DFT results

crystal & symmetry & system & theory & remark & result \\
\hline
L12-ordered Fe$_3$Pt & - & substitutional arsenic on the iron site, 1 out of 24 & HSE06 hybrid DFT & doubtful: the cells may differ in a second way, such as a distortion that only some of them made, so their differences needn't come from the stated change & density of states within about 0.4 eV of the Fermi energy 0.365 states/eV per atom; spin polarization near the Fermi level -39.98 %; total magnetization of the cell 76.13 μ_B; largest on-site spin moment 3.487 μ_B \\
SrAg2SbAs & P4/nmm & - & HSE06 hybrid DFT & - & calculated energy gap 0.0 eV \\
MgScAu4Al2 & R-3m & neutral Au-on-Sc antisite, 32-atom cell, from the pure elements & DFT (PBEsol) & - & defect formation enthalpy ΔH$_f$ 2.2 eV \\
(110) half-Heusler LiGaSi surface & - & 4.1 Å thick film & HSE06 hybrid DFT & doubtful: it includes the strain energy of another functional's geometry & specific surface energy 0.8 J m-2 \\
(11$\bar{2}$0) Ge$_6$SiC surface & R3m & 7.6 Å thick film & rev-vdW-DF2 & - & CBM depth below vacuum 4.3 eV \\
SrZnO$_2$ (strontium zinc oxide) & P3$_1$21 & (10$\bar{1}$0) surface plane, 16.3 Å thick film & DFT (PBEsol) & - & CBM depth below vacuum 2.3 eV \\
Y$_3$PbC & Pm$\bar{3}$m & - & SCAN & - & density of states within about 0.4 eV of the Fermi energy 0.442 states/eV per atom \\
(110) MgTi$_4$Rh$_5$ surface & P4/mmm & 8.8 Å thick film & DFT (PBEsol) & - & work function φ 4.3 eV \\